At the r²SCAN level, a (0001) film of Ti3W4 (about 13 Å thick ({111} on the underlying cubic axes)) shows an average DOS within approximately ±0.2 eV of the Fermi level of 0.795 states/eV per atom.

At the WC level, Ni2AuCu (P4mm, no. 99) shows an average DOS within approximately ±0.2 eV of the Fermi level of 1.157 states/eV per atom, a mean Fermi velocity ⟨v_F⟩ of 2.127 10⁵ m/s, a near-E_F spin polarization of -63.94 % and a highest spin magnetic moment among all atomic sites of 0.523 μ_B.

At the r²SCAN level, RhAu4 (I4/m, no. 87) shows an average DOS within approximately ±0.2 eV of the Fermi level of 0.586 states/eV per atom.

According to HSE06, a film, in (100) orientation, of Sc2Te (ca. 8 Å thick, outermost scandium exchanged for aluminum) has an average DOS within approximately ±0.2 eV of the Fermi level of 0.683 states/eV per atom.

According to r²SCAN, the (10-10) surface plane of Hf2Se (dihafnium selenide) (P63/mmc, no. 194) (11.8 Å thick layer) has an average DOS within approximately ±0.2 eV of the Fermi level of 0.680 states/eV per atom.

According to GGA-PBEsol, a film, in (110) orientation, of VWFe2 (thickness: approx. 8 Å) has an average DOS within approximately ±0.2 eV of the Fermi level of 1.049 states/eV per atom.

According to r²SCAN+rVV10, the (110) surface plane of Cr3Ru (P4/mmm, no. 123) (8.0 Å thick layer) (remark: doubtful: the run may have ended in a false, metastable or unconverged electronic or spin state) has an average DOS within approximately ±0.2 eV of the Fermi level of 0.992 states/eV per atom, a near-E_F spin polarization of 67.39 % and a highest spin magnetic moment among all atomic sites of 3.684 μ_B.

According to GGA-PBEsol, BaSr4Ca (P4/mmm, no. 123) has an average DOS within approximately ±0.2 eV of the Fermi level of 1.216 states/eV per atom, an isotropic shear modulus μ (Hill approximation) of 6.22 GPa, an E_VRH of 15.98 GPa, a C11 of 13.97 GPa, a C12 of 11.71 GPa and a C13 of 10.90 GPa.

At the r²SCAN level, CrMnAl2 (P4mm, no. 99) shows an average DOS within approximately ±0.2 eV of the Fermi level of 0.363 states/eV per atom and a mean Fermi velocity ⟨v_F⟩ of 3.009 10⁵ m/s.

At the LDA level, the (10-10) surface of Ti2Al (P-62m) (17.3 Å film) shows an average DOS within approximately ±0.2 eV of the Fermi level of 0.830 states/eV per atom.

According to mBEEF, the (100) surface plane of KAgF5 (C2/m, no. 12) (12.7 Å thick layer) has an average DOS within approximately ±0.2 eV of the Fermi level of 0.069 states/eV per atom.

According to r²SCAN, the (0001) surface plane of Pd (palladium) (R-3m, no. 166) (20.4 Å thick layer) has an average DOS within approximately ±0.2 eV of the Fermi level of 2.172 states/eV per atom.

According to GGA-PBEsol, ThCr2Si2-type SrCo2Si2 (I4/mmm, no. 139) has an average DOS within approximately ±0.2 eV of the Fermi level of 0.445 states/eV per atom.

At the r²SCAN level, the (010) surface of PdZn5 (Cmmm) (5.8 Å film) (remark: doubtful) shows an average DOS within approximately ±0.2 eV of the Fermi level of 0.376 states/eV per atom.

According to GGA-PBEsol, the (100) surface plane of VW (Cmmm, no. 65) (13.8 Å thick layer) has an average DOS within approximately ±0.2 eV of the Fermi level of 1.014 states/eV per atom, a near-E_F spin polarization of 20.90 % and a highest spin magnetic moment among all atomic sites of 1.275 μ_B.

According to HSE06, the (001) surface plane of SmScSi (I4/mmm, no. 139) (7.8 Å thick layer) has an average DOS within approximately ±0.2 eV of the Fermi level of 0.265 states/eV per atom, a near-E_F spin polarization of 50.29 % and a highest spin magnetic moment among all atomic sites of 5.870 μ_B.